First-principles data

* surface obtained from bare a-InGaZnO4 by exchanging 1.7 O per nm² for 2 F apiece, 1.16 nm² cell: r2SCAN+rVV10 (remark: from a provisional projection; one patch of a glass that a learned potential made) ICOHP_avg,before of retained Ga–O back bonds for surface Ga that ends up bonded to 1 added F -5.45 eV, final-state average ICOHP of the unbroken back bonds to O of surface Ga atoms having 1 added F neighbors -5.79 eV
* vapor-phase MoCl3(NH2) splitting into neutral MoCl3 and NH2 fragments: CCSD(T)//ωB97X-D3(BJ) (remark: not checked against measurements) dissociation energy at 0 K 3.07 eV